Calculated properties

Compound & Method & Remark & Ir-C bond length in the transition state (breaking bond) [Å] & Modulus of the imaginary harmonic frequency of the transition structure on a rigid slab [1/cm] & net Bader charge on the adsorbate in the activated complex [e] & Zero-point energy correction to the forward activation energy [eV] \\
\hline
the reaction Ir(CH2CH)(C2H4)* → Ir(CH2CH)* + C2H4* on Ir(100) & rev-vdW-DF2 & the saddle is mainly another motion than the bond's breaking & 3.29 & 120 & -0.29 & -0.09 \\